First-principles data

When orthorhombic Cs2As3 (Fmmm) is calculated with SCAN, the magnetization M is 0.00 μ_B/atom. When SrCaTiO4 (P4/nmm) is calculated with r2SCAN+rVV10, the theoretical density is 4.41 g/cm^3, the decomposition energy ΔEd (compound minus competing phases) is 48 meV/atom and the energy of cohesion is 6.33 eV/atom. We ran r2SCAN on triclinic Ca3RuO5 (P-1) and found that its maximum atomic magnetic moment μ_max is 1.10 Bohr magnetons and its saturation magnetic polarisation Js is 0.00 T. We ran r2SCAN+rVV10 on monoclinic CsEuYF7 (Cm) and found that its theoretical density is 4.71 g/cm^3, its decomposition energy ΔEd (compound minus competing phases) is 38 meV/atom and its energy of cohesion is 5.38 eV/atom. We ran r2SCAN+U on monoclinic RbCrV2O7 (P2/c) (remark: the magnetic order is undecided) and found that its maximum atomic magnetic moment μ_max is 2.38 Bohr magnetons, its saturation magnetic polarisation Js is 0.25 T and its ferromagnetic stabilization energy relative to the lowest competing magnetic order is 0.0 meV per magnetic atom. When cubic PaSc3Ir4Sb4 (P-43m) is calculated with r2SCAN, the V/N is 21.8 Å³ per atom. We ran G₀W₀@r2SCAN on quartz-type BPO4 (P3121) and found that its calculated minimum direct gap minus fundamental gap from G0W0, excluding exciton binding is 0.15 eV. We ran r2SCAN on tetragonal ScCo2Pt (P4mm) (remark: the magnetic order is undecided) and found that its magnetization M is 0.91 μ_B/atom. When CsRbTl2Fe2Cr2V2O10(PO4)2 (P21/m) is calculated with r2SCAN+U, the energy lowering from the most stable collinear to a spiral spin structure is 0.8 meV per magnetic atom and the deviation from collinearity of the nearest mutually rotated spins in the spin spiral is 86 degrees. We ran r2SCAN+rVV10 on monoclinic Au2MoS4 (C2/m) and found that its enthalpy of formation is -0.44 eV/atom. We ran r2SCAN on orthorhombic Ag3Ge2 (Cmcm) and found that its V/N is 20.2 Å³ per atom. When monoclinic NaCr2Tc4O5F13 (C2) is calculated with r2SCAN+U, the magnetization M is 0.00 μ_B/atom. We ran r2SCAN+U on triclinic NiPd2O5 (P-1) and found that its V/N is 10.9 Å³ per atom. When orthorhombic Mn2F5 (Cmcm) is calculated with r2SCAN+U, the maximum atomic magnetic moment μ_max is 4.07 Bohr magnetons, the saturation magnetic polarisation Js is 0.00 T and the ferromagnetic stabilization energy relative to the lowest competing magnetic order is -8 meV per magnetic atom. When triclinic Mg6ZnFe17O31N (P1) is calculated with r2SCAN, the maximum atomic magnetic moment μ_max is 3.92 Bohr magnetons, the saturation magnetic polarisation Js is 1.08 T and the ferromagnetic stabilization energy relative to the lowest competing magnetic order is -188 meV per magnetic atom. When orthorhombic Nb3MnC (Cmcm) is calculated with PBEsol, the enthalpy of formation is -0.31 eV/atom. When monoclinic Mn3Al2Si (C2/m) (nonmagnetic calculation) is calculated with r2SCAN, the theoretical density is 5.82 g/cm^3, the energy of cohesion is 3.56 eV/atom and the electronic density of states at the Fermi level N(EF) is 0.679 per eV per atom. We ran HSE06 on cubic Zr3GeO8 (P-43m) and found that its calculated direct band gap is 5.80 eV and its theoretical density is 6.12 g/cm^3. When trigonal Na4Li2ZrTi3Te9 (P3m1) (double counting: fixed, bands: r2scan, kelvin: 600) is calculated with r2SCAN+DMFT at 600 K with a fixed double counting, the share of the density of states projected onto magnetic ions at the poorer gap edge in dynamical mean-field theory (0 if there is no gap or a wide band sets it) is 0.00 %. We ran r2SCAN on ThZr2Fe9 (R-3m) and found that its maximum atomic magnetic moment μ_max is 2.63 Bohr magnetons, its saturation magnetic polarisation Js is 1.18 T, its modulus of the electron spin polarization P(EF) is 26 % and its ferromagnetic stabilization energy relative to the lowest competing magnetic order is 103 meV per magnetic atom. We ran HSE06+D3 on monoclinic Sb2SiSe5 (P21/c) and found that its calculated energy band gap is 0.80 eV. When monoclinic HfNi4As4 (Pm) is calculated with r2SCAN+rVV10, the enthalpy of formation is -0.48 eV/atom. When cubic VCoAs (F-43m) is calculated with r2SCAN, the magnetization M is 0.33 μ_B/atom. We ran r2SCAN on tetragonal ScMn4Si2 (P42/mnm) and found that its enthalpy of formation is -0.42 eV/atom. When orthorhombic BiNi2AlO6 (Imma) is calculated with r2SCAN+U+rVV10, the theoretical density is 6.47 g/cm^3 and the decomposition energy ΔEd (compound minus competing phases) is 104 meV/atom. When hexagonal Cd3Ti5N4 (P63/mmc) is calculated with r2SCAN, the calculated energy band gap is 0.00 eV. We ran r2SCAN+rVV10 on trigonal Al2ZrS5 (P-3m1) and found that its enthalpy of formation is -1.36 eV/atom. We ran r2SCAN+U on trigonal CuFeCrO3 (P-3) and found that its enthalpy of formation is -1.61 eV/atom. We ran r2SCAN on orthorhombic LaFeO3 (Cmcm) and found that its shear modulus G is 46 GPa and its Young's modulus E is 122 GPa. Experimentally, LaFeO3 (Pnma) has a Young's modulus of 213 GPa (ceramic). We ran r2SCAN on tetragonal Mn2Zn (I4/mmm) and found that its V/N is 14.3 Å³ per atom. When trigonal ScTiVN3 (P3m1) is calculated with r2SCAN, the shear modulus G is 186 GPa and the Young's modulus E is 446 GPa. We ran r2SCAN on orthorhombic TaRh3Ge3 (Cmcm) and found that its V/N is 15.0 Å³ per atom.